Simulation summary

the learned potential PET-MAD run on RbNa3SnO3 (P21, no. 4) finished: height above the crystal of the lowest other structure found, as a learned potential alone relaxes both = -9 meV per atom